Simulation summary

With r2SCAN molecular dynamics, we obtain for one impact of a neutral 25 eV Ar atom on Si(100)-(2×1), with one H on each dimer atom, after 6.8 exchanges per nm² of H for Cl (incident along the normal, on a line that passes 1.95 Å from Cl 1.9 Å above the top and 1.23 Å from Si 2.5 Å below the top, slab at 0 K, depths below the host's highest atom, negative above it) (remark: one trajectory, not a mean) a kinetic energy of the target slab 670.3 fs into the simulation of 4.88 eV.
Calculations on one impact of a neutral 15 eV Ar atom on F/W(110) with 14.2 F per nm² added to the bare surface (normal incidence (polar angle 0°), impact parameter 0.1 Å to the highest atom (F), 0.08 Å to F 1.6 Å above the top and 1.37 Å to W at the top, slab temperature 0 K, depths below the host's topmost atom, negative above) with r2SCAN molecular dynamics (remark: one trajectory, not a mean) yield a kinetic energy of the target slab 75.9 fs into the simulation of 5.72 eV, a kinetic energy of the target slab 92.2 fs into the simulation of 4.74 eV and a kinetic energy of the target slab 134.7 fs into the simulation of 3.90 eV.
With r2SCAN molecular dynamics, we obtain for one impact of a neutral 25 eV Ar atom on rearranged amorphous Al$_{2}$O$_{3}$ with F (normally incident, aimed 0.41 Å from Al at depth 1.6 Å and 1.94 Å from O at depth 0.8 Å, substrate temperature 0 K, depths relative to the highest substrate atom, negative above it) (remark: one trajectory, not a mean; a learned potential made the glass) a kinetic energy of the target slab 240.5 fs into the simulation of 7.23 eV.
Calculations on one impact of a neutral 5 eV H atom on rearranged configuration of F- and NH-bearing amorphous Si$_{3}$N$_{4}$ (normal incidence, b(H) = 1.77 Å and b(N) = 1.30 Å, with H 0.7 Å above the top and N at it, T$_{s}$ = 0 K, depth counted from the highest atom of the host, positive below) with r2SCAN molecular dynamics (remark: one trajectory, not a mean; a learned potential made the glass) yield a kinetic energy of the target slab 0.3 fs into the simulation of 0.00 eV, a kinetic energy of the target slab 2.3 fs into the simulation of 0.00 eV, a kinetic energy of the target slab 4.4 fs into the simulation of 0.00 eV, a kinetic energy of the target slab 6.4 fs into the simulation of 0.00 eV, a kinetic energy of the target slab 8.7 fs into the simulation of 0.02 eV and a kinetic energy of the target slab 11.4 fs into the simulation of 0.09 eV.
Calculations on one impact of a neutral 25 eV H atom on bare α-quartz SiO2(0001), closed by siloxane bridges (incident along the normal, aimed at a point 0.1 Å from the highest Si atom, on a line that passes 1.57 Å from O at the top and 1.51 Å from O 0.1 Å below the top, slab at 0 K, depths below the host's highest atom, negative above it) with r2SCAN molecular dynamics (remark: the pseudopotentials make the closest collision's repulsion too low; one trajectory, not a mean) yield a kinetic energy of the target slab 0.1 fs into the simulation of 0.00 eV, a kinetic energy of the target slab 1 fs into the simulation of 0.00 eV, a kinetic energy of the target slab 2 fs into the simulation of 0.00 eV, a kinetic energy of the target slab 2.9 fs into the simulation of 0.01 eV, a kinetic energy of the target slab 4.1 fs into the simulation of 0.79 eV and a kinetic energy of the target slab 4.6 fs into the simulation of 1.95 eV.
With r2SCAN molecular dynamics, we obtain for one impact of a neutral 25 eV Kr atom on two-dimensional WSe$_{2}$ monolayer (impinging along the normal 0.1 Å from the topmost W atom, passing 1.84 Å and 1.87 Å from top-layer Se atoms, 0 K substrate, depth positive below the host's top atom, negative above) (remark: one trajectory, not a mean) a kinetic energy of the target slab 1.3 fs into the simulation of 0.00 eV, a kinetic energy of the target slab 9.8 fs into the simulation of 0.00 eV, a kinetic energy of the target slab 18.5 fs into the simulation of 0.01 eV, a kinetic energy of the target slab 27.5 fs into the simulation of 0.13 eV, a kinetic energy of the target slab 38 fs into the simulation of 1.52 eV and a kinetic energy of the target slab 40.7 fs into the simulation of 2.35 eV.
Calculations on one impact of a neutral 25 eV F atom on clean TiN(100) (polar angle 0°, impact parameter 1.08 Å relative to the outermost N and 1.12 Å relative to Ti 0.2 Å below the top, 0 K, depth referenced to the highest host atom (negative above)) with r2SCAN molecular dynamics (remark: one trajectory, not a mean) yield a kinetic energy of the target slab 29.6 fs into the simulation of 14.85 eV, a kinetic energy of the target slab 47.2 fs into the simulation of 8.14 eV, a kinetic energy of the target slab 118.1 fs into the simulation of 10.24 eV, a kinetic energy of the target slab 197.5 fs into the simulation of 8.24 eV, a kinetic energy of the target slab 291.1 fs into the simulation of 10.81 eV and a kinetic energy of the target slab 399.5 fs into the simulation of 7.60 eV.
With r2SCAN molecular dynamics, we obtain for one impact of a neutral 25 eV Kr atom on (100)-oriented Si$_{0.5}$Ge$_{0.5}$ (2×1 surface reconstruction, termination of 1 Cl/dimer atom) (incident along the surface normal, aim point 0.1 Å from the topmost Si, trajectory 0.64 Å from Cl (1.9 Å above the top) and 0.10 Å from a top Si, T = 0 K, depth measured down from the topmost host atom (negative above)) (remark: one trajectory, not a mean) a kinetic energy of the target slab 378.5 fs into the simulation of 7.02 eV and a kinetic energy of the target slab 546.4 fs into the simulation of 4.98 eV.
Calculations on one impact of a neutral 35 eV Ar atom on Mo(110) with 0.5 ML O in threefold hollows, (2×1) (normal incidence, aimed 0.1 Å from the highest Mo atom, on a line passing 1.77 Å from O 1.1 Å above the top and 1.78 Å from O 1.1 Å above the top, slab at 0 K, depth measured below the host's highest atom, negative above it) with r2SCAN molecular dynamics (remark: one trajectory, not a mean) yield a kinetic energy of the target slab 1 fs into the simulation of 0.00 eV, a kinetic energy of the target slab 6 fs into the simulation of 0.00 eV, a kinetic energy of the target slab 11 fs into the simulation of 0.01 eV, a kinetic energy of the target slab 16 fs into the simulation of 0.14 eV, a kinetic energy of the target slab 22.4 fs into the simulation of 1.94 eV and a kinetic energy of the target slab 24.7 fs into the simulation of 5.30 eV.
Calculations on one impact of a neutral 50 eV Ar atom on AlN(0001) fully capped at the top Al atoms by NH$_{2}$ (three in four) and NH$_{3}$ (one in four) (perpendicular incidence, path missing H (0.5 Å above the top) by 0.88 Å and H (0.3 Å above the top) by 0.77 Å, slab temperature 0 K, depth origin at the host's highest atom, increasing downward) with r2SCAN molecular dynamics (remark: one trajectory, not a mean) yield a kinetic energy of the target slab 0.8 fs into the simulation of 0.00 eV, a kinetic energy of the target slab 5 fs into the simulation of 0.00 eV, a kinetic energy of the target slab 9.2 fs into the simulation of 0.11 eV, a kinetic energy of the target slab 13.5 fs into the simulation of 3.27 eV, a kinetic energy of the target slab 14.4 fs into the simulation of 5.13 eV and a kinetic energy of the target slab 19.3 fs into the simulation of 12.22 eV.
With r2SCAN molecular dynamics, we obtain for one impact of a neutral 25 eV Ne atom on fluorinated monoclinic HfO2(-111), with 18.3 F per nm² (incident along the normal, aimed at a point 0.1 Å from the highest Hf atom, on a line that passes 0.54 Å from F 1.8 Å above the top and 0.10 Å from Hf at the top, slab at 0 K, depths below the host's highest atom, negative above it) (remark: one trajectory, not a mean) a kinetic energy of the target slab 184 fs into the simulation of 7.99 eV.